{"compound": "Ba₂SnBiO₆", "space_group": "Fm3̄m, No. 225", "method": "GGA-PBEsol", "mean atomic volume [Å3/atom]": 15.3}